4H-SiC (P63mc) with N on 2.08% of the C sites (1.0×10²¹ cm⁻³), periodic array of neutral dopants, site beside 4 Si (quasi-cubic), at the undoped r2SCAN lattice, site symmetry 3m, no spin-orbit coupling by r2SCAN (remark: not checked against measurements; another form is close in energy, and other methods may prefer it) → EF − EC (undoped host with the same number of electrons in jellium) 0.332 eV
InGaZnO4 (R3m) with Ti on 11.1% of the Ga sites (1.4×10²¹ cm⁻³), crystal with Ga and Zn in separate layers, periodic array of neutral dopants, at the undoped r2SCAN lattice, no spin-orbit coupling by LAK on r²SCAN geometries (remark: not checked against measurements) → EF relative to the CB edge 1.190 eV
3C polytype of SiC (F-43m) in which antimony substitutes for 0.926% of the carbon atoms (4.5×10²⁰ dopants per cm³), periodic charge-neutral doping, pristine r2SCAN lattice constants, SOC not included by TASK on r²SCAN geometries (remark: not checked against measurements) → EF relative to the CB edge 0.270 eV
sulfur-doped InP (F-43m) with a dopant concentration of 7.3×10²⁰ atoms/cm³ (3.7% of the phosphorus replaced), periodic impurity array (q = 0), undoped r2SCAN+rVV10 latt. params., w/o SOC by TASK on r²SCAN geometries (remark: not checked against measurements; the band is ill-defined at some k-points; the Fermi level is uncertain; the sampled k-points may miss some valleys) → EF relative to the CB edge 0.843 eV